The Li-vacancy pair (Li_Zn–Vac_O) in IGZO [P2/m] (Ga and Zn ordered in rows, charge 0, spin 1/2, on the O site with 3 In and 1 Zn at a mean 2.12 Å, about Cs symmetry, nucleus: In with 5 O at 2.13 to 2.21 Å, 3.38 Å from the atom with the most spin, mean of 2 alike) was studied in r2SCAN on HSE06 geometries (remark: this charge is never the stable one), where its CQ(¹¹⁵In) equals 208 MHz and its spin density integrated over the atom's Voronoi cell equals 0.134 electrons. Within DFT-HSE06, Li on the In site in cubic indium(III) oxide (charge -1, spin 1/2, on the In site with 6 O at a mean 2.19 Å, about C1 symmetry, nucleus: In with 6 O at 2.09 to 2.28 Å, 2.28 Å from the atom with the most spin) (remark: this charge is never the stable one) is found to have a CQ(¹¹⁵In) of 184 MHz, a quadrupolar asymmetry parameter ηQ of 0.72, a spin density integrated over the atom's Voronoi cell of -0.005 electrons, a s contribution to the site's PAW-sphere spin magnetisation of -0.002 electrons, a p contribution to the site's PAW-sphere spin magnetisation of -0.005 electrons and an integrated d spin density inside the atomic PAW sphere of -0.001 electrons.